{"compound": "α-cristobalite SiO2 (101) with silanol number α_OH = 4.9 nm⁻² (single silanols)", "system": "surface O atom (bonded to Si, and to Zr of the adsorbate; 0.3 Å below the adsorbate-free surface's top heavy atom) beside the adsorbed product of the step O-SiMe3* + ZrCl4 → O-ZrCl3* + SiMe3Cl (earlier: SiMe3(NMe2) binds at O-H and loses NMe2 as HNMe2), 0.61 nm⁻² coverage", "method": "HSE06 ΔSCF on r2SCAN+rVV10 geometries", "remark": "its lab check passed, but had no case like this; the product may have lower forms", "O 1s binding energy (referenced to the vacuum level of the adsorbate-free surface, calibrated to one measured line) [eV]": 537.22, "O 1s BE shift from the substrate signal [eV]": -0.73}
{"compound": "gas-phase dissociation BCl2(OMe) → BCl(OMe) + Cl", "method": "CCSD(T)//ωB97X-D3(BJ)", "remark": "not checked against measurements", "bond dissociation energy at 0 K [eV]": 5.13}
{"compound": "an N vacancy near the interface of Si3N4 on the polar faces of Al0.25Ga0.75N", "system": "1.4 Å into the Al0.25Ga0.75N from interface 1, the metal face, (0001), of Al0.25Ga0.75N against Si3N4, total charge +2, reaction: H in the N vacancy → the vacancy + H on a nearby anion", "method": "hybrid DFT (HSE06)", "remark": "one path at one site in one model; the products have a lower arrangement; not checked against measurements", "activation energy of the reverse reaction [eV]": 1.22, "ΔE = E_final − E_initial [eV]": 1.12}
{"compound": "the gas-phase reaction Ru3F15 → 3 RuF5", "method": "rev-vdW-DF2//PBE0-D3(BJ)", "remark": "not checked against measurements; a ground state's spin is unsure", "dissociation enthalpy (T = 298 K) [kJ mol⁻¹]": 283.5}
{"compound": "amorphous InGaZnO4", "system": "O atom (bonded to 2 In and 1 Zn; 3.30 Å from the defect) at an O vacancy (charge +2; the missing O was bonded to 2 In and 1 Zn; nearest metals In at 2.2 Å, Ga at 2.4 Å, Zn at 2.7 Å, Ga at 3.0 Å and In at 3.0 Å)", "method": "HSE06 on r2SCAN geometries", "remark": "such values missed their lab check; a learned potential made the glass", "¹⁷O QCC (C_Q) [MHz]": 3.27}
{"compound": "bare tungsten(110)", "system": "(cyclopentadienyl)tris(dimethylamido)hafnium adsorbed on a full inhibitor layer of iodoethane (bound by EtI → C2H4* + I* + ½ H2; 2.7 per nm²), less one molecule per cell,, 1.48 nm² supercell", "method": "optB88-vdW//r2SCAN+rVV10", "remark": "not checked against measurements; the inhibitors move aside, over an unknown barrier; the reference layer relaxed to a lower form", "E_ads of the molecule (negative = bound) [eV]": -1.20}
{"compound": "CoSi2", "space_group": "Fm-3m", "system": "Li diffusion by exchange with a vacancy, replacing silicon, with a silicon-site vacancy as its partner", "method": "DFT (r2SCAN)", "q_Bader(Li) at the transition state [e]": 0.83, "μ(Li) at the transition state [Bohr magnetons]": 0.0, "relaxation volume at the saddle point [Å³]": -4.3, "closest Li-Si contact in the saddle-point configuration [Å]": 2.43, "closest Li-Co contact in the saddle-point configuration [Å]": 2.53}
{"compound": "the reaction Co(Cp)* + H* → Co* + CpH* on Al/Co-terminated CoAl(110)", "method": "harmonic transition-state theory on optB88-vdW//rev-vdW-DF2", "remark": "the same calculation in rev-vdW-DF2 missed its lab check on barriers; the saddle is only one stage's, and another may be higher; the barrier may be too low, as DFT didn't follow the whole path; DFT didn't follow the whole path", "log10 of the forward rate constant in s⁻¹ at 200 °C, per site at unit coverages": -9.1, "log10 of the forward rate constant in s⁻¹ at 300 °C, per site at unit coverages": -5.4, "log10 of the forward rate constant in s⁻¹ at 400 °C, per site at unit coverages": -2.8}
{"compound": "perovskite SrTiO3 with 1 La for Sr and 1 Al for Ti in 4 formula units", "system": "lowest arrangement found, (001) film clamped to the lattice of SrMoO3, space group P1", "method": "DFT-PBEsol", "remark": "not checked against measurements; for one orientation of the dopants", "strain energy relative to the unstrained cell [meV per formula unit]": 66.5, "avg. in-plane stress (tensile +, compressive −) [GPa]": 6.5, "imposed biaxial strain (positive values are tensile) [%]": 2.37}
{"compound": "amorphous 1:3:6 indium-gallium-zinc oxide", "system": "In atom (neighbours O at 2.03, 2.05, 2.13, 2.42, 2.47 and 2.49 Å; nearest metal Zn at 3.19 Å), quenched, defect-free, sample ID 4", "method": "DFT (r2SCAN)", "remark": "not checked against measurements; a learned potential made the glass", "initial-state In 1s binding energy relative to the average for indium in the defect-free film [eV]": 0.21}
{"compound": "amorphous hydrogenated silicon nitride (SiN:H) with 20 atomic percent hydrogen (simulation cell Si44N62H26)", "system": "reaction Si-H + CH3OH → Si-OCH3 + H2 of one molecule with one Si-H bond, at one 1.49 Å bond picked for a low product, with the attacked Si bonded to 1 H and 3 N, and the leaving H to 1 Si, at the transition state", "method": "r2SCAN+rVV10", "remark": "the glass is a bond-switching model", "atoms-in-molecules (AIM) charge on the Si undergoing attack [e]": 3.06, "Bader charge on the leaving H atom [e]": -0.56, "net Bader charge on the reacting molecule's O [e]": -1.31, "net Bader charge on the transferring H [e]": 0.51}
{"compound": "reaction Si(CH3)3(OC(CF3)(CHC(CF3)(O)))* → hfac* + Si(CH3)3* on Ru(0001)", "system": "hfac: hexafluoroacetylacetonate", "method": "RPBE//rev-vdW-DF2", "remark": "not checked against measurements", "reaction energy E_rxn, non-interacting separate adsorbates [eV]": 0.04}
{"compound": "C54-TiSi2(111) surface step Si2H6(a) → SiH3SiH2(a) + H(a) (Si-terminated, 3.7 N(CH3)2/nm² preadsorbed)", "system": "surface cell area 1.36 nm²", "method": "harmonic transition-state theory on optB88-vdW//rev-vdW-DF2", "remark": "the same calculation in rev-vdW-DF2 missed its lab check on clean surfaces' barriers; an adsorbed state may be short-lived; it may split as it lands; the layer rearranges into a higher form than its reference, and a lower one may exist; the barrier may be far too high, as the top wasn't joined to the reactant; no saddle, as the path falls straight to the products", "log₁₀ of the forward rate constant k_f (s⁻¹) at 200 °C": -0.4, "log₁₀ of the forward rate constant k_f (s⁻¹) at 300 °C": 1.4, "log₁₀ of the forward rate constant k_f (s⁻¹) at 400 °C": 2.6}
{"compound": "an isolated pair of neutral Ba and Pb atoms", "system": "lowest electronic state found, spin-unrestricted", "method": "scalar-relativistic r2SCAN", "number of spin-up minus spin-down electrons with the atoms 0.4 Å apart": 0.00, "number of spin-up minus spin-down electrons with the atoms 0.45 Å apart": 0.00, "number of spin-up minus spin-down electrons with the atoms 0.5 Å apart": 0.00, "number of spin-up minus spin-down electrons with the atoms 0.6 Å apart": 0.00, "number of spin-up minus spin-down electrons with the atoms 0.9 Å apart": 4, "number of spin-up minus spin-down electrons with the atoms 1 Å apart": 0.00}
{"compound": "C2H5(ad) → C2H4(ad) + H(ad) on β-Mo2N(001) (Mo/N-terminated)", "method": "r2SCAN+rVV10//rev-vdW-DF2", "remark": "the same calculation in rev-vdW-DF2 missed its lab check", "activation energy (E_a) relative to the adsorbed reactant state [eV]": 0.52}
{"compound": "CuAu-ordered AlGaAs2", "system": "Al-site Ru (Ru_Al), ordered alloy", "method": "r2SCAN with HSE06 band edges", "remark": "such peaks were too low in GaN", "emission peak energy for radiative electron capture in charge state +1 [eV]": 0.74}
{"compound": "cubic Y2O3", "space_group": "Ia-3", "system": "Y-site Si (Si_Y), substitutional on Wyckoff letter d (multiplicity 24), surrounded by 6 oxygen atoms averaging 2.28 Å away", "method": "DFT (r2SCAN)", "N_unpaired (q = +1)": 0.0, "N_unpaired (q = 0)": 1}
{"compound": "monoclinic HfO2(001) on amorphous SiO2", "system": "O atom (bonded to 1 Si at 1.65 Å and 2 Hf at 2.11 to 2.37 Å; 1.6 Å from the defect's centre; 0.1 Å into the amorphous SiO2 from the interface) at an O vacancy with added 2 H (charge +2; 0.1 Å into the monoclinic HfO2 from the interface) in a stack", "method": "HSE06 ΔSCF", "remark": "atoms' shifts narrowly missed their lab check; one small model of the interface; includes this model's interface dipole", "ΔE_B(O 1s) relative to the average inside defect-free monoclinic HfO2 [eV]": 1.89}
{"compound": "SiH4 adsorbed on Ge(100)-(2×1), with one H on each dimer atom", "system": "coverage 0.78 per nm², intact", "method": "r2SCAN+rVV10", "deformation energy of the surface [eV]": 0.00, "E_def(adsorbate) [eV]": 0.00, "adsorbate-surface interaction energy E_int at the adsorbed geometry [eV]": -0.21, "dispersion component of the adsorption energy from the nonlocal correlation functional [eV]": -0.14, "adsorption-induced change in zero-point energy [eV]": 0.03, "highest harmonic wavenumber of the adsorbate [cm-1]": 2238}
{"compound": "the gas-phase reaction WMe6 + H2O → WMe5(OH) + CH4", "method": "transition-state theory on CCSD(T)//PBE0-D3(BJ)", "remark": "not checked against measurements; the barrier from the reactants' complex may be much higher", "log10 of the rate per molecule in s⁻¹ at a co-reactant partial pressure of 100 Pa and 200 °C": -3.3, "log10 of the rate per molecule in s⁻¹ at a co-reactant partial pressure of 100 Pa and 300 °C": -2.4, "log10 of the rate per molecule in s⁻¹ at a co-reactant partial pressure of 100 Pa and 400 °C": -1.8}
{"compound": "amorphous 4:1:1 indium-gallium-zinc oxide", "system": "In atom (neighbours O at 2.10, 2.11, 2.13, 2.16 and 2.19 Å; nearest metal Zn at 3.06 Å; 2.42 Å from the defect) at an O vacancy (charge +2; the missing O was bonded to 3 In and 1 Zn; nearest metals In at 2.4 Å, In at 2.6 Å, Zn at 2.6 Å, In at 2.7 Å and In at 3.3 Å)", "method": "HSE06 on r2SCAN geometries", "remark": "such values missed their lab check, which had only other elements; a learned potential made the glass; the sign means little, as η is near 1", "quadrupole coupling constant C_Q of ¹¹⁵In [MHz]": 242, "electric-field-gradient (EFG) asymmetry η": 0.92}
{"compound": "ZrO2/SiO2/(001) Si heterostructure", "system": "mean line of the regular Si atoms inside the amorphous SiO2 on the channel's lower face in a stack", "method": "HSE06 ΔSCF", "remark": "one small model of the interface; the frozen core made Si's shifts 12% too large in test molecules; includes this model's interface dipole", "Si 2p XPS peak shift towards higher binding energy from the average position inside the elemental silicon [eV]": 3.90}
{"compound": "a Ga dangling bond (backed by two As and one O) near the interface of Al2O3 on Ga-terminated GaAs(001)", "system": "0.5 Å into the GaAs from interface 2, the lower cation-terminated (001) face of GaAs against Al2O3, total charge 0, reaction: Ga• + HF → Ga-F + H", "method": "HISS", "remark": "one path at one site in one model; the released atom ends up bonded, not free; not checked against measurements", "initial-state energy relative to the isolated neutral dangling bond and gas-phase HF [eV]": 0.22, "TS energy referenced to the separated reactants, neutral dangling bond and gas-phase HF [eV]": 0.32, "final-state energy relative to the isolated neutral dangling bond and gas-phase HF [eV]": -1.12, "ΔE of reaction, isolated reactants to isolated products [eV]": 0.35}
{"compound": "amorphous Si3N4 with 4.3 NH2 and 4.3 NH per nm²", "system": "reacted benzaldehyde (inserted into a surface Si-N bond), coverage 0.86 per nm²", "method": "r2SCAN on r2SCAN+rVV10 geometries", "remark": "one small patch, and a learned potential made the glass; the surface is metastable, as it has a lower form; other products may be lower", "adsorption-induced vacuum level shift ΔE_vac (relative to the surface without adsorbate) [eV]": -0.26}
{"compound": "bare molybdenum(110)", "system": "bis(ethylbenzene)molybdenum adsorbed on a full inhibitor layer of trimethoxy(propyl)silane (bound by Si(nPr)(OMe)3 → SiC5H13O2* + CH2O* + ½ H2; 2.0 per nm²), less one molecule per cell,, 1.54 nm² supercell", "method": "optB88-vdW//r2SCAN+rVV10", "remark": "not checked against measurements", "E_ads of the molecule (negative = bound) [eV]": -1.24}
{"compound": "the gas-phase ligand exchange InCl3 + BH3 → InHCl2 + BH2Cl", "method": "ωB97X-D3(BJ)", "ΔS of reaction at 1 bar and 298 K [J/(mol K)]": 22.1, "change in zero-point energy on reaction [kJ mol⁻¹]": -0.1}
{"compound": "[Nb(O2)3(H2O)]⁻ anion in water", "system": "roughly capped octahedral, singlet, ligand bound by 6 O; ligand, in any protonation state: peroxide", "method": "ωB97M-V/SMD//B3LYP-D4 with no outer waters", "intrinsic atomic orbital (IAO) charge of the Nb atom [e]": 1.80, "average O2 ligand charge (IAO) [e]": -1.00, "net charge of the inner-sphere water molecule in the intrinsic atomic orbital basis [e]": 0.20, "maximum hydrogen IAO charge [e]": 0.448}
{"compound": "the reaction CH3N(CH2)CH2* → CH3NCH2* + CH2* on Al/Sc-terminated Al3Sc(111)", "method": "harmonic transition-state theory on rev-vdW-DF2", "remark": "this method missed its lab check on barriers", "log₁₀ of the forward rate constant k_f (s⁻¹) at 200 °C": 1.5, "log₁₀ of the forward rate constant k_f (s⁻¹) at 300 °C": 3.6, "log₁₀ of the forward rate constant k_f (s⁻¹) at 400 °C": 5.1, "log10 of the backward rate constant in site⁻¹ s⁻¹ at 300 °C and unit coverages": -5.3}
{"compound": "amorphous Ga-Zn mixed oxide with a molar Ga-to-Zn ratio of 1:1", "system": "O atom (neighbours Ga at 1.90 Å (which has 4 O), Ga at 1.92 Å (4 O), Ga at 2.12 Å (4 O), Zn at 2.38 Å (5 O); 1.84 Å from the defect) at an O vacancy (charge +1; the missing O was bonded to 1 Ga and 2 Zn; nearest metals Ga at 1.6 Å, Zn at 1.6 Å, Zn at 2.5 Å, Ga at 3.3 Å and Ga at 3.3 Å)", "method": "DFT (r2SCAN)", "remark": "not checked against measurements; a learned potential made the glass; this form is never the stable one in HSE06", "isotropic hyperfine interaction constant of the ¹⁷O nucleus [MHz]": -98.0, "smallest-magnitude principal value of the ¹⁷O hyperfine tensor [MHz]": -83.0, "¹⁷O hyperfine coupling A_yy (intermediate-magnitude principal value) [MHz]": -83.0, "largest-magnitude principal value of the ¹⁷O hyperfine tensor [MHz]": -128}
{"compound": "gas-phase dissociation GaF3(C2H4)⁻ (rearranged) → GaF3⁻ + C2H4", "method": "ωB97M-V//ωB97X-D3(BJ)", "remark": "not checked against measurements", "dissociation energy at 0 K [eV]": 0.66}
{"compound": "2H-MoS2", "space_group": "P63/mmc", "system": "Zn in an interstitial position (Zn_i)", "method": "hybrid DFT (HSE06)", "remark": "a further charge may be stable; a lower state may be missing; this method missed its lab check", "most positive thermodynamically stable charge state [e]": 2, "lower limit of the stable charge states [e]": 0.00}
{"compound": "gaseous V(NEt2)4", "method": "PBE0-D3(BJ)", "distance from the central V to the ligand N atom [Å]": 1.863, "intrinsic atomic orbital partial charge on the central vanadium [e]": 1.28, "QTAIM atomic charge q(V) at the central atom [e]": 1.95}